RPBE ΔSCF on r2SCAN+rVV10 geometries gives a surface Ti atom (bonded to H and 8 Si, and to C and Ga of the adsorbate; 0.1 Å above the adsorbate-free surface's top heavy atom) beside intact adsorbed GaEt3 on bare C54-TiSi2(001) (coverage 0.64 per nm²) (remark: its lab check passed, but had no case like this; the thin slab distorts; the surface is metastable, as it has a lower form; its calibration, in a metal, may not carry over; at best metastable, as a reacted form is lower) a core-level Ti 2p3/2 binding energy (from the Fermi level, calibrated to one measured line) of 454.06 eV.
RPBE ΔSCF on r2SCAN+rVV10 geometries predicts that a surface Ti atom (bonded to 5 N, and to O of the adsorbate; 0.1 Å below the adsorbate-free surface's top heavy atom; one of 3 alike) beside intact adsorbed tricarbonyl(2,3-dimethylbutadiene)ruthenium on bare, unpassivated (100) TiN (coverage 0.86 × 10¹⁴ cm⁻²) (remark: its lab check passed, but had no case like this; its calibration, in a metal, may not carry over) has a core-level Ti 2p3/2 binding energy (from the Fermi level, calibrated to one measured line) of 454.92 eV.
PBEsol ΔSCF on r2SCAN geometries predicts that a Ti atom (bonded to 4 N at 2.02 to 2.20 Å and 2 O at 2.07 to 2.23 Å; 2.2 Å from the defect's centre; in the electrode's outer plane) at an N vacancy (in the electrode's outer plane) in a stack of TiN(001)–amorphous HfO2–TiN(001) junction with O added at an areal density of 5.2 nm⁻² (remark: atoms' shifts narrowly missed their lab check; one small model of the interface; the stack has a lower, rebuilt form; atoms move off their sites) has a core-level Ti 2p3/2 binding energy (from the Fermi level, calibrated to one measured line) of 456.32 eV, a core-level Ti 2p binding-energy shift (relative to the mean line inside the electrode without the defect) of 0.81 eV, an initial-state part of the Ti 2p shift (relative to the mean line inside the electrode without the defect) of 1.00 eV and a final-state (screening) part of the Ti 2p shift (relative to the mean line inside the electrode without the defect) of -0.19 eV.